First-principles data

Compound  Symmetry  System  Theory  Remark  Result
BaCuTe3Y  #63  vacancy-mediated Cu self-diffusion, ion charge: 1, path: the easiest  r²SCAN+rVV10 on a learned potential's paths  -  E_mig 1.39 eV
ZrSiO4  I41/amd  Au migration by the interstitial mechanism, zircon-type, charge +1  DFT (r2SCAN)  -  migration barrier along [0 0 1] 0.18 eV; upper-bound estimate of the three-dimensional migration energy barrier 2.65 eV
GeO2  -  P migration by the interstitial mechanism, rutile, charge +3  RPA+ on r²SCAN's orbitals  this method missed its lab check  migration energy Em for 3D transport 3.06 eV
magnesia  -  interstitial S diffusion, q = 0  RPA+ on r²SCAN's orbitals  this method missed its lab check  migration energy Em for 3D transport 1.21 eV
titania  #136  interstitial K diffusion, rutile, q = +1  hybrid DFT (HSE06)  -  migration barrier along [0 0 1] 1.52 eV
Si2N2O  Cmc21  Ta migration by the interstitial mechanism, orthorhombic, charge +2, unpaired electrons: 3  hybrid DFT (HSE06)  -  migration barrier along [0 0 1] 1.00 eV
GaSb  -  Ca migration by the interstitial mechanism, zinc-blende, charge +2  DFT (r2SCAN)  -  migration energy Em for 3D transport 1.49 eV
zinc(II) selenide  -  interstitial Be diffusion, q = +2  hybrid DFT (HSE06)  this method missed its lab check  migration energy Em for 3D transport 1.09 eV
Ga2O3  -  V migration by the interstitial mechanism, β-phase, charge +3, unpaired electrons: 2  hybrid DFT (HSE06)  In r2SCAN a form with the displaced host atom further from the guest, or the host further rearranged, lies up to 0.2 eV below the lowest compact form; this method missed its lab check  migration barrier along [0 0 1] 0.72 eV
C  -  Li migration by the interstitial mechanism, diamond-cubic, charge +1  RPA+ on HSE06's orbitals  -  migration energy Em for 3D transport 1.92 eV
BN  P63/mmc  Na migration by the interstitial mechanism, hexagonal, charge +1  hybrid DFT (HSE06)  -  (0 0 1) in-plane migration barrier 0.37 eV
gallium(III) arsenide  -  interstitial Cl diffusion, q = -1  RPA+ on r²SCAN's orbitals  not checked against measurements  migration energy Em for 3D transport 0.82 eV